With rev-vdW-DF2, we obtain for Pt_6/β-Si3N4(10-10), NH2 density 4.5 nm⁻², NH density 4.5 nm⁻² (unreacted with the surface) (remark: the same calculation in r2SCAN+rVV10 missed its lab check; an atom lies within the surface; a lower flat form between the capping groups may have been missed; rests on an intact structure that is metastable against reacting with the surface; the flat form isn't level) an energy of the heaped or upright form less the flat-lying form of 0.44 eV.
Calculations on a 5-atom gold cluster adsorbed on the α-cristobalite SiO2(101) surface bearing 2.4 trimethylsiloxy and 2.4 OH groups per nm² (unreacted with the surface) with DFT (PBEsol) (remark: the same calculation in r2SCAN+rVV10 missed its lab check; may include a change of the surface itself; an atom lies within the surface; the flat form isn't level) yield an energy of the heaped or upright form less the flat-lying form of -0.01 eV.
Calculations on Au_6 cluster on the hydroxylated (-111) surface of monoclinic HfO2 with 2.3 nm⁻² terminal OH and 2.3 nm⁻² bridging OH (unreacted with the surface) with HSE06+D3(BJ)//r2SCAN+rVV10 (remark: the same calculation in r2SCAN+rVV10 missed its lab check; rests on an intact structure that is metastable against reacting with the surface; the flat form isn't level) yield an energy of the heaped or upright form less the flat-lying form of 0.08 eV.
Calculations on a 6-atom In cluster on monolayer MoTe2 (unreacted with the surface) with r2SCAN+rVV10 (remark: this method missed its lab check) yield an energy of the heaped or upright form less the flat-lying form of 0.10 eV.
With r2SCAN+rVV10, we obtain for Cu6 cluster adsorbed on the clean (001) surface of monoclinic WO3 (unreacted with the surface) (remark: this method missed its lab check; the flat form isn't level) an energy of the heaped or upright form less the flat-lying form of -0.71 eV.